| compound | space group | case | theory | result |
|---|---|---|---|---|
| BaIrGa2 | #194 | substitutional Zn impurity at the Ga site, 1 in 16 | r2SCAN+rVV10 | DOS near EF (about ±0.4 eV) 0.644 states/eV per atom |
| Mn2GeS4 | #227 | neutral Ge antisite on the Mn site, 28-atom cell | LDA | DOS near EF (about ±0.4 eV) 0.519 states/eV per atom; spin polarization near EF 22.90 % |